Calculated properties

| compound | symmetry | system | functional | remark | result |
|---|---|---|---|---|---|
| amorphous InGaZnO4 with 6.9 OH per nm² | - | band of the wag of SiH2 bonded to two O (mixed with the antisymmetric Si-O stretch of O bonded to Ga and Si; one mode per cell) at the reacting site after the step O-H* + O-SiH2(NEt2)* → (O)2SiH2* + HNEt2 (earlier: SiH2(NEt2)2 binds at O-H and loses NEt2 as HNEt2), 1.2 nm² cell | DFT (PBEsol) | not checked against measurements; one small patch, and a learned potential made the glass; the product may have lower forms; rough, from few k-points | IR band intensity per simulation cell (sum over both field directions parallel to the surface) 320 km/mol |
| Al2MgO4 spinel | Fd-3m | Pd in an interstitial position (Pd_i), chemical potentials referenced to the elemental phases | r2SCAN with HSE06 band edges | a lower state may be missing; not checked against measurements | midgap formation energy 7.21 eV; ground-state defect charge for EF − EV = Eg/2 1 e |
| Ru/Si-terminated CsCl-type RuSi(110) precovered with 12.3 O per nm², with SiH2Cl2 adsorbed | - | supercell area of 0.97 nm² | RPBE//rev-vdW-DF2 | the same calculation in rev-vdW-DF2 missed its lab check on clean surfaces; the surface itself rearranges; it may split as it lands; the layer has a lower arrangement that the search missed; the search may have missed a lower arrangement of the layer; may include a further rebuilding of the surface | ΔE_ads (negative for stable adsorption) 0.22 eV |
| amorphous In-Zn oxide (In:Zn = 2:1) | - | O atom (bonded to 4 In; 3.77 Å from the defect) at an O vacancy (charge +2; the missing O was bonded to 3 In; nearest metals In at 2.1 Å, In at 2.5 Å, In at 2.8 Å, Zn at 3.0 Å and Zn at 3.3 Å) | DFT (r2SCAN) | such values missed their lab check; a learned potential made the glass; includes a lasting rearrangement of the glass | NQCC C_Q for ¹⁷O 3.19 MHz; quadrupole asymmetry parameter η 0.23 |
| freestanding (110)-oriented tetragonal ZrO2 (P42/nmc) thin film with a thickness of 6 cation layers | - | indexed in a 3.6 × 3.6 × 5.2 Å basis, double-sided replacement of oxygen with NH, 2 per side per 26 Å² cell | HSE06 on r2SCAN+rVV10 geometries | not checked against measurements; the bare film is only metastable; it may have no barrier to the lower form; only metastable | ΔE_rxn of the bare slab with NH3, evolving H2O, per O exchanged for NH (negative if exothermic) 0.829 eV |
| (-111)-oriented monoclinic HfO2 with a hydroxylated surface holding 2.3 terminal OH, 2.3 bridged OH and 2.3 H2O per square nanometre | - | F atom (bonded to 2 Hf of the surface) of reacted XeF2 (split into Xe (with no bond to the surface) and 2 × F (on Hf)), at a coverage of 0.76/nm² | PBEsol ΔSCF on r2SCAN+rVV10 geometries | not checked against measurements; other products may be lower | F 1s XPS chemical shift referenced to the F atom bonded to Xe in the free XeF2 molecule -1.91 eV |
| F transfer from adsorbed SiFI to the Si/Ti-terminated C54-TiSi2(131) surface (unit cell with a < b < c) to give SiI* and F* | - | - | harmonic transition-state theory on rev-vdW-DF2 | this method missed its lab check on barriers | log10 of the reverse reaction rate per site in s⁻¹ at unit coverages and 300 °C 5.8 |
| NiF2(110) | - | reaction Ni* + 2 F* + SiH4(g) → Ni vacancy + NiHF(g) + SiH3F(g) at a top Ni atom (originally bonded to 5 F), 1.20 nm² cell | HSE06-D3(BJ)//r2SCAN+rVV10 | r2SCAN+rVV10 missed its lab check on which materials etch; a structure isn't fully relaxed | overall reaction energy per removed atom 4.97 eV |
| bare MgO(100) slab | - | etch step PF3(g) → F (on 2 Mg) + PF2 (on 2 Mg and 1 O), with the surface's Mg-O parted (PF3 breaking its P-F bond), cell area 1.41 nm² | HSE06-D3(BJ)//r2SCAN+rVV10 | not checked against measurements; the path starts from an adduct; the product is barely a minimum; the saddle covers only a later part of the step; the saddle covers only part of the step; the saddle may be that of another motion | reverse barrier 0.00 eV |
| Al3Ni2 | P-3m1 | He in an interstitial position (He_i), in equilibrium with helium at 1 bar, assuming no compound precipitates | RPBE on rescaled r2SCAN geometries | not checked against measurements | log10 of the helium solubility (atoms per host atom) at 100 °C -30.4; log10 of the helium solubility (atoms per host atom) at 400 °C -19.9; log10 of the helium solubility (atoms per host atom) at 800 °C -15.1 |
| system of one O2 molecule and an unsupported graphene layer with a benzene-like C6 unit cut out and each of the 6 rim atoms functionalized with one H | - | - | transition-state theory on RPBE-D3(0) on r2SCAN+rVV10 geometries | not checked against measurements; the gas may also react with the sheet; rough, by a factor of ten or more; no tunnelling | log10 of the through-sheet barrier-crossing rate (s⁻¹ per pore, from the gas phase at 1 bar, 25 °C) -11.2; log10 of the through-sheet barrier-crossing rate (s⁻¹ per pore, from the gas phase at 1 bar, 400 °C) -2.3 |
| the transition state of the gas-phase protolysis SiH2(N(CH3)2)(OH) + H2O → SiH(N(CH3)2)(OH)2 + H2 | - | singlet path | ωB97X-D3(BJ) | - | interatomic distance R(Si-H) of the cleaving bond 1.78 Å; Mayer bond order (MBO) of the Si–H bond being broken 0.49; interatomic distance R(H-O) of the cleaving bond 1.14 Å; Mayer bond order (MBO) of the H–O bond being broken 0.53; r(Si–O) for the bond being formed 1.88 Å; Mayer bond order of the developing silicon–oxygen bond 0.66 |
| (101) surface of α-cristobalite SiO2 with 4.9 Q³ silanols/nm² | - | band of the skeletal bend at Al bonded to C and three O (mixed with the rock of CH3 bonded to C; one mode per cell) at the reacting site after the step O-SiMe3* + [AlMe2(OiPr)]2 → O-Al2Me3(OiPr)2* + SiMe4 (earlier: SiMe3(NMe2) binds at O-H and loses NMe2 as HNMe2), 1.6 nm² surface cell | r2SCAN+rVV10 | the product may have lower forms; less sure, as it couples to atoms that were held | participation of the named motion in the band 38 % |
| reaction of [TiO(C2H3O2)(OH)3(H2O)]²⁻ with C2H4O2 in water to give [TiO(C2H3O2)2(OH)2]²⁻ plus 2 H2O | - | ligand, in any protonation state: acetate | LC-ωPBE-D3(BJ)/SMD//B3LYP-D4 with no outer waters | not checked against measurements, and ωB97M-V/SMD's mean absolute error on binding constants is 9.3 log units | log10(Keq) at T = 25 °C 8.7 |
| ordered Hf0.5Zr0.5O2 | Pc | Ti–La complex (Ti_Hf–La_Hf), polar orthorhombic phase, alternating Hf/Zr (001) layers, charge state 0, S = 1/2, approximately C1 symmetry | DD-PBE0 on HSE06 geometries | a lower, rearranged state exists | total spin-up minus spin-down population of the Hf atoms -0.01 electrons; total spin-up minus spin-down population of the La atoms 0.01 electrons; total spin-up minus spin-down population of the O atoms 1.05 electrons; total spin-up minus spin-down population of the Ti atoms -0.03 electrons; total spin-up minus spin-down population of the Zr atoms -0.01 electrons |
| ZrO2 in the antipolar Pbca structure with a cation-site Sn doping level of 6.25% | - | polar-phase (111) in-plane lattice, ε∥ = 0%, this phase in its lowest-energy epitaxial orientation, single quasirandom Zr30Sn2O64 supercell | r2SCAN+rVV10 | - | average Bader charge per Sn atom 2.60 e; average Bader charge per Zr atom 2.69 e; average Bader charge per O atom -1.34 e |
| WC | P-6m2 | Zn migration by the vacancy mechanism, on W's site, paired with a vacancy of W | RPBE on r2SCAN geometries | not checked against measurements; activation energies built on it missed their lab check | activation energy for migration within the (001) plane 3.08 eV; Em (3D), upper bound 4.06 eV; energy of the highest solute–vacancy exchange transition state above the lowest-energy solute–vacancy pair 1.14 eV |
| amorphous 10:1:1 indium-gallium-zinc oxide | - | O atom (bonded to 4 In; 3.04 Å from the defect) at an O vacancy holding one H (charge +1; as H on metal; the missing O was bonded to 2 In and 1 Ga; nearest metals Ga at 2.0 Å, In at 2.3 Å, In at 2.7 Å, Zn at 3.7 Å and Ga at 3.8 Å) | HSE06 on r2SCAN geometries | such values missed their lab check; a learned potential made the glass | NQCC C_Q for ¹⁷O -3.79 MHz |
| TaN | P-62m | dissolved Ge, rich limits set by the pure elements or spontaneous vacancies, ignoring other compounds | DFT (r2SCAN) | not checked against measurements; may not be converged with the cell's size; this route is in doubt | equilibrium Ea for interstitial diffusion from the ground-state site, Ta-rich 7.85 eV; equilibrium Ea for interstitial diffusion from the ground-state site, N-rich 10.55 eV |
| clean Co(0001) | - | reaction BCl3 → BCl2* + Cl* (dissociative adsorption), 0.84 nm² supercell | r2SCAN+rVV10 | this method missed its lab check on barriers | activation energy from the adsorbed state 0.03 eV; transition-state energy relative to the separated reactants -1.42 eV; reverse barrier 0.65 eV; overall energy barrier (largest rise from any state to a later one) 0.03 eV |
| single Pt adatom at a close-packed step on the W(110) surface | - | - | DFT (PBEsol) | - | step attachment energy at the ascending step edge, relative to the terrace (negative if bound to the step) -0.331 eV |
| SiH2F-SiH3 + HF2⁻ + NH4⁺ (aqueous Si–Si cleavage, Si cluster model) | - | 3 additional explicit water molecules, 1 M preassociated etchant, associative pathway | PBE0-D3(BJ)/SMD//B3LYP-D4 | this method missed its lab check; the change with temperature is unreliable | log10 of the per-bond transition state theory rate in s⁻¹ at 80 °C with 1 M preformed etchant complex 0.5 |
| amorphous 2:2:1 indium-gallium-zinc oxide | - | O atom (neighbours Ga at 1.84 Å (which has 4 O), In at 2.11 Å (5 O), In at 2.22 Å (5 O)), defect-free, melt-quenched sample 6, broadened by 1 eV, energy scale aligned to the experimental peak of ZnO | r2SCAN with a full core hole | not checked against measurements; a learned potential made the glass | maximum cross-section σ_max of the 1st of 3 O K-edge absorption peaks 1.16 Mb; X-ray absorption cross-section σ at the 2nd of 3 O K-edge peaks 0.92 Mb; peak absorption cross section σ_peak at the oxygen K edge (3rd peak out of 3) 0.40 Mb |
| hexagonal La2O3 | - | Zr–Al complex (Zr_La–Al_La), charge 0, spin 1/2, about Cs symmetry, nucleus: La with 7 O at 2.39 to 2.74 Å, 3.54 Å from the atom with the most spin, mean of 2 alike | DD-PBE0 on HSE06 geometries | this charge is never the stable one | spin-up minus spin-down electron count in the atom's Voronoi cell 0.044 electrons |